{"compound": "Sn2ZnCdTe4", "space_group": "#156", "system": "(0001)-plane biaxial strain: -1%", "method": "rev-vdW-DF2", "energy relative to the unstrained cell [meV/atom]": 1.348, "mean in-plane stress, positive in tension [GPa]": -0.567}
{"compound": "CoCu11", "space_group": "C2/m", "system": "+3% biaxial strain in the (010) plane", "method": "MEAM (force field)", "energy relative to the unstrained cell [meV/atom]": 15.94, "mean in-plane stress, positive in tension [GPa]": 7.003}
{"compound": "MnFe8Pt2Pd", "space_group": "Amm2", "system": "+2.25% shear strain between [001] and [010]", "method": "MACE-MPA-0 (machine-learned potential)", "remark": "not the ground state", "energy relative to the unstrained cell [meV/atom]": 0.324, "shear stress [GPa]": 0.363}
{"compound": "AgGe2Te3", "space_group": "#15", "system": "(010)-plane biaxial strain: +2%", "method": "CHGNet 0.3.0 (machine-learned potential)", "energy relative to the unstrained cell [meV/atom]": 1.572, "mean in-plane stress, positive in tension [GPa]": 0.497}